Computed values

rhombohedral Rb$_3$Ag$_3$Sb$_2$ in R$\bar{3}$m, #166 was studied in HLE16, where its m$_h$* (harmonic average over directions) equals 1.079 mₑ. LuTiNO2 in I212121 was studied in GGA-PBEsol, where its m$_h$* (harmonic average over directions) equals 0.831 mₑ.